Q: What does HSE06+BSE give for the magnesium cadmium sulfide Mg3CdS4 (P-43m, No. 215)?
A: The n at 589 nm including e–h interaction is 2.316.

Task: estimate the r2SCAN meta-GGA result for a (101)-oriented surface of intermetallic RhCu5 (P4/mmm, No. 123) (10.0 Å film).
Answer: average DOS within approximately ±0.2 eV of the Fermi level 0.592 states/eV per atom